Simulation summary

HSE06 on r2SCAN geometries run on low-density non-crystalline InGaZnO4 (mass density 4.75 g/cm³), O atom (bonded to 1 In, 2 Ga and 1 Zn; 2.76 Å from the defect) at an O vacancy holding one H (charge -1; as H on metal; the missing O was bonded to 1 In, 1 Ga and 2 Zn; nearest metals Zn at 1.7 Å, Ga at 2.0 Å, Zn at 2.3 Å, In at 2.5 Å and Zn at 3.2 Å) (remark: such values missed their lab check; a learned potential made the glass; it may ionize in a larger cell; metals trap two of the electrons, and in HSE06 such forms are almost never as stable as charge +1; the sign means little, as η is near 1) finished: quadrupole coupling C_Q of ¹⁷O = 2.42 MHz
rev-vdW-DF2 on r2SCAN+rVV10 geometries run on vitreous GeS2, one H2 molecule, guest in the most stable position of one cell, its centre 3.26 Å from the nearest atom of the empty glass, nearest guest–host pair H–S at 3.18 Å (remark: not checked against measurements; a learned potential made the glass) finished: solution energy (from the free gas, negative if bound) = -0.12 eV
HSE06-D3(BJ)//r2SCAN+rVV10 run on HfF4(100), reaction Hf* + 4 F* + 2 PEt3(g) → Hf vacancy + HfF4(PEt3)2(g) at a top Hf atom (originally bonded to 6 F), A = 1.52 nm² per surface cell (remark: not checked against measurements) finished: overall reaction energy per atom removed = 1.31 eV
r2SCAN meta-GGA run on β-Si3N4 (space group P63/m), Al on Si's site next to C on Si's site, charge -1 finished: Bader charge of Si (mean over 2 atoms 3.2 Å from the defect's centre) = 3.07 e, Bader charge of Si (mean over 2 atoms 3.3 Å from the defect's centre) = 3.09 e, Bader charge of Si (mean over 2 atoms 3.6 Å from the defect's centre) = 3.08 e, Bader charge of Si (one atom 4.2 Å from the defect's centre) = 3.08 e, Bader charge of Si (mean over 2 atoms 4.3 Å from the defect's centre) = 3.07 e
rev-vdW-DF2 run on the reaction MoBr4* + SiCl3* → MoBr3* + SiBrCl3* on Si-terminated tetragonal MoSi2(112) (remark: this method missed its lab check; close to its periodic image, so may depend on the cell's size; further bonds break past the saddle) finished: activation barrier from the separately adsorbed reactants = 1.43 eV
RPBE run on α-Ti (space group P63/mmc) (remark: the lattice has imaginary phonons at 295 K in one or more functionals) finished: lattice constant a = 2.967 Å, lattice constant c = 4.697 Å; vs experiment: a = 2.95, c = 4.71 Å (hcp)
B3LYP-D4/C-PCM with 12 explicit outer waters run on [Zr(C3H6NO2)(OH)3(H2O)] (solvent: water), octahedral, singlet, ligand bound by 1 amine N and 1 carboxyl O; ligand, in any protonation state: L-alaninate finished: mean bond length from Zr to the ligand's carboxyl O = 2.145 Å, mean bond length from Zr to the ligand's amine N = 2.400 Å, mean bond length from Zr to hydroxide = 2.023 Å, mean bond length from Zr to water = 2.307 Å, number of hydrogen bonds donated to the outer waters = 5, number of hydrogen bonds accepted from the outer waters = 6
DFT (PBEsol) run on O_i in an Ru(0001)/a-Al2O3/Ru(0001) stack, distance to the outermost electrode plane 1.4 Å, interface 2, sheet density 10.5×10¹³ cm⁻² (remark: one site in one model) finished: number of Bader electrons that the electrode gains from the defect = -0.97, Bader charge of the O atom = -1.28 e